Simulation summary

Calculations on BaRhP (space group #198) with r2SCAN meta-GGA yield a Re εr at 633 nm wavelength of 9.3 and an imaginary part of the dielectric constant at a wavelength of 633 nm of 18. Calculations on Mg8Pt2Au (space group #71) with r2SCAN meta-GGA yield a Re εr at 633 nm wavelength of -11 and an imaginary part of the dielectric constant at a wavelength of 633 nm of 9.3. With r2SCAN meta-GGA, we obtain for ordered Ba0.5Sr0.5In (space group #225) a Re εr at 633 nm wavelength of -6.1 and an imaginary part of the dielectric constant at a wavelength of 633 nm of 16. With r2SCAN meta-GGA, we obtain for Mg2Pd9Zn (space group #123) a Re εr at 633 nm wavelength of -6.2 and an imaginary part of the dielectric constant at a wavelength of 633 nm of 17.